First-principles data

## Ti8NiCd3 (P4/mmm)
PBEsol results
wavenumber of the lowest-lying optical phonon at the Brillouin zone centre (negative if imaginary): 44.10 1/cm

## Hf2S3Se (C2/m)
PET-MAD-S 1.6+D3(BJ) (machine-learned potential) results
wavenumber of the lowest-lying optical phonon at the Brillouin zone centre (negative if imaginary): 43.26 1/cm